Simulation summary

compound; symmetry; method; average electron effective mass [m₀]
Na3BiS4; I-42m; PBEsol+D3; 0.55